Relaxed structures from a DFT study of the aqueous equilibrium [Al(H2O)6]³⁺ + C8H4O4²⁻ ⇌ [Al(C8H4O4)(H2O)4]⁺ + 2 H2O; ligand, in any protonation state: phthalate

They can include metastable forms and fragments. Learned potentials proposed many of the starting structures.

A dissolved species (1 Al, 8 C, 12 H and 8 O atoms, charge +1, singlet), relaxed in B3LYP-D4 in a continuum of water:
29
pbc="F F F"
Al 1.618 -0.584 0.298
O 1.295 0.462 -1.158
C 0.339 1.235 -1.568
O 0.509 2.054 -2.475
C -1.039 1.07 -0.972
C -2.092 0.954 -1.894
C -3.409 0.785 -1.468
C -3.698 0.776 -0.101
C -2.667 0.936 0.824
C -1.331 1.062 0.411
C -0.312 1.23 1.512
O 0.777 0.53 1.473
O -0.559 1.995 2.449
H -1.865 0.985 -2.961
H -4.208 0.671 -2.204
H -4.727 0.653 0.247
H -2.892 0.955 1.892
O 2.127 -1.65 1.834
O 0.11 -1.791 0.022
O 3.327 0.326 0.497
O 2.583 -1.853 -0.811
H 1.642 -1.529 2.669
H 2.331 -2.596 1.748
H -0.376 -1.754 -0.82
H -0.558 -1.867 0.725
H 3.781 0.293 1.356
H 3.394 1.24 0.172
H 2.35 -2.797 -0.817
H 3.551 -1.79 -0.88

A dissolved species (1 Al, 8 C, 14 H and 9 O atoms, charge +1, singlet), relaxed in B3LYP-D4 in a continuum of water:
32
pbc="F F F"
Al 1.891 0.016 -1.478
O 0.896 -0.718 2.126
C -0.169 -1.187 1.747
O -0.325 -2.471 1.452
C -1.432 -0.394 1.644
C -2.529 -0.786 2.419
C -3.682 0.004 2.452
C -3.742 1.187 1.711
C -2.653 1.576 0.928
C -1.497 0.789 0.878
C -0.384 1.173 -0.044
O 0.272 0.189 -0.551
O -0.15 2.372 -0.294
H -2.471 -1.698 3.016
H -4.532 -0.306 3.065
H -4.643 1.804 1.734
H -2.704 2.484 0.325
O 1.635 -1.913 -1.194
O 2.012 1.954 -1.654
O 0.794 -0.055 -3.128
O 3.393 -0.339 -2.35
O 2.734 0.164 0.286
H 1.158 -0.54 -3.887
H 2.2 -0.167 1.045
H 1.201 2.359 -1.214
H 1.967 -2.524 -1.873
H 3.948 0.412 -2.592
H 2.064 2.308 -2.557
H 0.756 -2.23 -0.926
H 3.625 -0.212 0.371
H -0.145 -0.295 -3.062
H 0.512 -2.953 1.603

A dissolved species (1 Al, 8 C, 14 H and 9 O atoms, charge +1, singlet), relaxed in B3LYP-D4 in a continuum of water:
32
pbc="F F F"
Al 1.852 0.072 -1.557
O 0.909 -0.655 2.081
C -0.159 -1.145 1.739
O -0.309 -2.438 1.484
C -1.428 -0.364 1.632
C -2.531 -0.769 2.392
C -3.689 0.013 2.419
C -3.749 1.201 1.687
C -2.653 1.604 0.918
C -1.493 0.825 0.874
C -0.377 1.222 -0.043
O 0.251 0.245 -0.597
O -0.122 2.425 -0.247
H -2.472 -1.685 2.983
H -4.543 -0.307 3.02
H -4.653 1.813 1.706
H -2.704 2.517 0.322
O 1.558 -1.875 -1.341
O 1.974 2.004 -1.708
O 0.729 0.079 -3.181
O 3.349 -0.143 -2.482
O 2.738 0.099 0.193
H -0.199 -0.204 -3.119
H 2.199 -0.204 0.961
H 2.809 2.416 -1.432
H 1.711 -2.448 -2.111
H 3.816 -0.982 -2.389
H 1.23 2.417 -1.172
H 0.718 -2.16 -0.942
H 3.605 -0.334 0.256
H 1.099 -0.33 -3.981
H 0.535 -2.908 1.636

A dissolved species (1 Al, 8 C, 14 H and 9 O atoms, charge +1, singlet), relaxed in B3LYP-D4 in a continuum of water:
32
pbc="F F F"
Al 1.905 0.091 -1.482
O 0.909 -0.667 2.144
C -0.148 -1.152 1.764
O -0.284 -2.439 1.47
C -1.421 -0.377 1.652
C -2.52 -0.787 2.415
C -3.685 -0.014 2.438
C -3.756 1.168 1.696
C -2.665 1.574 0.924
C -1.496 0.805 0.885
C -0.38 1.21 -0.027
O 0.297 0.239 -0.529
O -0.167 2.413 -0.272
H -2.454 -1.698 3.013
H -4.536 -0.337 3.041
H -4.666 1.772 1.71
H -2.723 2.482 0.321
O 1.619 -1.858 -1.3
O 2.051 2.026 -1.549
O 0.792 0.114 -3.122
O 3.412 -0.092 -2.397
O 2.764 0.105 0.278
H -0.143 -0.145 -3.067
H 2.22 -0.213 1.036
H 1.22 2.426 -1.146
H 1.784 -2.422 -2.074
H 3.749 -0.984 -2.544
H 2.194 2.435 -2.417
H 0.775 -2.15 -0.915
H 3.638 -0.31 0.348
H 1.158 -0.306 -3.918
H 0.559 -2.908 1.624

A dissolved species with 12 outer waters (1 Al, 8 C, 36 H and 20 O atoms, charge +1, singlet), relaxed in B3LYP-D4 in a continuum of water:
65
pbc="F F F"
Al -0.037 0.046 -0.085
O -0.504 1.335 -1.327
C -1.538 2.015 -1.658
O -1.465 2.952 -2.477
C -2.892 1.646 -1.109
C -3.935 1.603 -2.048
C -5.234 1.261 -1.673
C -5.519 1.001 -0.331
C -4.502 1.086 0.619
C -3.179 1.383 0.25
C -2.183 1.419 1.381
O -1.034 0.867 1.247
O -2.531 1.947 2.455
H -3.713 1.829 -3.092
H -6.022 1.207 -2.428
H -6.534 0.741 -0.02
H -4.725 0.904 1.671
O 0.589 -1.225 1.203
O -1.517 -1.147 -0.524
O 1.479 1.114 0.361
O 1.015 -0.852 -1.436
H 0.133 -1.344 2.072
H 0.972 -2.096 0.924
H -1.249 -1.984 -0.969
H -2.033 -1.425 0.292
H 2.212 0.71 0.898
H 1.897 1.75 -0.291
H 0.642 -1.712 -1.753
H 1.962 -1.06 -1.144
O 3.453 -1.43 -0.683
H 3.954 -0.934 -1.379
H 3.59 -0.951 0.165
O -2.751 -1.814 1.727
H -2.058 -1.719 2.418
H -3.028 -2.742 1.771
O 4.47 -0.029 -2.795
H 4.962 0.784 -2.605
H 3.608 0.267 -3.182
O -0.198 -3.239 -1.681
H -0.274 -3.851 -2.427
H 0.452 -3.621 -1.048
O 1.954 0.511 -3.765
H 1.496 0.089 -3.01
H 1.656 1.447 -3.739
O 1.058 3.144 -3.436
H 1.13 3.887 -4.055
H 0.115 3.125 -3.12
O 2.683 2.81 -1.266
H 2.126 2.995 -2.063
H 3.468 2.357 -1.613
O -1.32 0.924 4.654
H -0.538 1.446 4.889
H -1.709 1.378 3.861
O 2.292 -1.016 4.015
H 1.334 -1.176 3.894
H 2.648 -1.862 4.326
O 1.745 -3.468 0.243
H 2.086 -4.167 0.822
H 2.529 -3.017 -0.133
O -0.616 -1.418 3.587
H -0.877 -0.569 4.046
H -0.711 -2.134 4.234
O 3.459 -0.054 1.743
H 3.067 -0.436 2.571
H 4.19 0.514 2.028

A dissolved species with 12 outer waters (1 Al, 8 C, 38 H and 21 O atoms, charge +1, singlet), relaxed in B3LYP-D4 in a continuum of water:
68
pbc="F F F"
Al 0.959 0.629 -0.424
O -0.538 0.068 3.107
C -1.593 -0.322 2.603
O -1.816 -1.565 2.256
C -2.747 0.6 2.366
C -3.966 0.341 3.001
C -5.031 1.236 2.864
C -4.88 2.389 2.088
C -3.667 2.644 1.445
C -2.595 1.753 1.568
C -1.33 2.01 0.802
O -0.714 0.963 0.386
O -0.949 3.179 0.598
H -4.073 -0.551 3.621
H -5.978 1.032 3.368
H -5.712 3.088 1.976
H -3.55 3.531 0.819
O 0.36 -1.238 -0.546
O 1.451 2.476 -0.228
O 0.113 0.992 -2.153
O 2.561 0.127 -1.123
O 1.609 0.271 1.39
H -0.841 0.679 -2.23
H 0.934 0.068 2.072
H 1.878 2.961 -1.001
H 0.805 -1.747 -1.266
H 3.015 0.727 -1.738
H 0.639 2.99 0.034
H -0.618 -1.434 -0.607
H 2.337 -0.399 1.444
H 0.583 0.637 -2.956
H -0.954 -2.128 2.219
O 3.736 -1.282 0.831
H 3.476 -0.814 -0.008
H 3.536 -2.216 0.667
O 1.446 -0.015 -4.267
H 1.653 -0.905 -3.898
H 1.004 -0.158 -5.118
O -2.396 0.185 -2.307
H -2.68 -0.058 -3.201
H -2.433 -0.648 -1.784
O 0.27 -2.932 1.702
H 1.048 -3.006 2.318
H 0.55 -2.335 0.975
O -1.359 -4.495 0.025
H -0.697 -4.13 0.653
H -0.841 -4.979 -0.636
O -2.217 -1.959 -0.581
H -2.436 -1.71 0.335
H -2.011 -2.925 -0.519
O 2.445 3.77 -2.297
H 1.565 3.872 -2.726
H 2.888 3.045 -2.801
O 2.343 -3.02 3.43
H 1.994 -2.334 4.054
H 3.104 -2.602 2.998
O 1.092 -1.192 5.01
H 1.627 -0.472 5.379
H 0.508 -0.76 4.351
O 2.032 -2.027 -2.532
H 2.435 -1.26 -2.025
H 2.67 -2.754 -2.5
O -0.214 3.658 -3.079
H -0.439 3.586 -4.019
H -0.185 2.732 -2.755
O 3.56 1.559 -3.467
H 4.35 1.553 -4.026
H 2.883 1.023 -3.939
